Calculated properties

r2SCAN meta-GGA predicts that rhombohedral CsCu3CdF12 (space group R-3m) has a calculated density of 3.97 g cm⁻³, an E_hull (compound itself excluded from the hull) of -5 meV atom⁻¹ and a cohesive energy of 3.42 eV per atom.
r2SCAN meta-GGA gives hexagonal Zr2PtAs2 (space group P63/mmc) a calculated density of 9.13 g cm⁻³, an E_hull (compound itself excluded from the hull) of 125 meV atom⁻¹, a cohesive energy of 5.66 eV per atom and a total DOS at the Fermi energy of 0.17 per eV per atom.
r2SCAN meta-GGA gives tetragonal CsRbPtAs2 (space group I4/m) a calculated density of 5.32 g cm⁻³, an E_hull (compound itself excluded from the hull) of 78 meV atom⁻¹ and a cohesive energy of 3.14 eV per atom.
r2SCAN meta-GGA gives tetragonal Mg2Ti2NbN5 (space group I41/a) a calculated density of 5.15 g cm⁻³, an E_hull (compound itself excluded from the hull) of 39 meV atom⁻¹, a cohesive energy of 5.83 eV per atom and a total DOS at the Fermi energy of 0.27 per eV per atom.
r2SCAN+rVV10 predicts that tetragonal CaOs2P2 (space group I4/mmm) has a calculated density of 10.01 g cm⁻³, an E_hull (compound itself excluded from the hull) of -26 meV atom⁻¹, a cohesive energy of 6.03 eV per atom and a total DOS at the Fermi energy of 0.26 per eV per atom.
r2SCAN meta-GGA gives rhombohedral Fe4Co3 (space group R-3m) a calculated density of 8.30 g cm⁻³, an E_hull (compound itself excluded from the hull) of 26 meV atom⁻¹, a cohesive energy of 4.87 eV per atom and a total DOS at the Fermi energy of 0.40 per eV per atom.
DFT (PBE) predicts that hexagonal La4Y3Pd3 (space group P63mc) has a calculated density of 6.42 g cm⁻³, an E_hull (compound itself excluded from the hull) of 28 meV atom⁻¹, a cohesive energy of 4.58 eV per atom and a total DOS at the Fermi energy of 1.62 per eV per atom.
r2SCAN+rVV10 predicts that tetragonal AcRu2As2 (space group I4/mmm) has a calculated density of 9.65 g cm⁻³, a cohesive energy of 5.51 eV per atom and a total DOS at the Fermi energy of 0.594 per eV per atom.
r2SCAN meta-GGA predicts that NaPb2Se3 (space group Immm) has a calculated density of 6.84 g cm⁻³, a cohesive energy of 3.13 eV per atom and a total DOS at the Fermi energy of 0.581 per eV per atom.
r2SCAN meta-GGA gives trigonal NiCuZn3Sb3 (space group P3m1) a calculated density of 7.49 g cm⁻³, an E_hull (compound itself excluded from the hull) of 71 meV atom⁻¹, a cohesive energy of 2.66 eV per atom and a total DOS at the Fermi energy of 0.39 per eV per atom.
r2SCAN+rVV10 gives BaMgSiS4 (space group P-42m) a calculated density of 2.95 g cm⁻³, an E_hull (compound itself excluded from the hull) of 38 meV atom⁻¹ and a cohesive energy of 4.61 eV per atom.
r2SCAN+U gives rhombohedral Li2Co3MnO8 (space group R-3m) a calculated density of 4.83 g cm⁻³ and an E_hull (compound itself excluded from the hull) of 7 meV atom⁻¹.
r2SCAN+rVV10 predicts that orthorhombic Li3Ba2Sb4 (space group Ibam) has a calculated density of 4.95 g cm⁻³, an E_hull (compound itself excluded from the hull) of 57 meV atom⁻¹, a cohesive energy of 3.16 eV per atom and a total DOS at the Fermi energy of 0.30 per eV per atom.
r2SCAN meta-GGA predicts that orthorhombic W3MnB4 (space group Pmm2) has a calculated density of 13.55 g cm⁻³, an E_hull (compound itself excluded from the hull) of -2 meV atom⁻¹, a cohesive energy of 6.89 eV per atom and a total DOS at the Fermi energy of 0.30 per eV per atom.
r2SCAN+rVV10 predicts that tetragonal UMn4P2 (space group P42/mnm) has a calculated density of 8.34 g cm⁻³, an E_hull (compound itself excluded from the hull) of -23 meV atom⁻¹, a cohesive energy of 4.50 eV per atom and a total DOS at the Fermi energy of 0.76 per eV per atom.
Experiment gives Fe(CN)2 (amorphous) a density of 1.601 g/cm³ (298 K). r2SCAN+rVV10 gives Fe(CN)2 (space group P-31m) a calculated density of 2.84 g cm⁻³, an E_hull (compound itself excluded from the hull) of 295 meV atom⁻¹ and a cohesive energy of 5.77 eV per atom.